Calculated properties

- *Al(CH3)F → *Al(CH3) + *F over Mo(321): r2SCAN+rVV10//rev-vdW-DF2 (remark: this method puts whole depositions too far uphill) energy of reaction with all species adsorbed separately -0.42 eV